DFT results

SnS$_{2}$, sheet, bilayer, 180° twist, S on top of S; LDA; CBM depth below vacuum 5.51 eV